First-principles data

Formula	System	Functional	Remark	Energy barrier to the tetragonal phase [meV per formula unit]
polar orthorhombic (Pca21) ZrO2 with Ba on 6.25% of the cation sites and compensating vacancies on 3.12% of the O sites	(001) film at 0% biaxial strain, one quasi-random Zr30Ba2O62 cell, uniform polarization reversal through the tetragonal structure	HSE06 on r2SCAN+rVV10 geometries	not checked against measurements; the tetragonal structure is distorted; the reversed state isn't stable	30.1
polar orthorhombic ZrO$_2$ (space group 29) with cation-site Ga at 6.25% and compensating O vacancies on 1.56% of the O sublattice	(001) film at 0% biaxial strain, one quasi-random Zr30Ga2O63 cell, uniform polarization reversal through the tetragonal structure	HSE06 on r2SCAN+rVV10 geometries	not checked against measurements; the reversed state isn't stable	10.4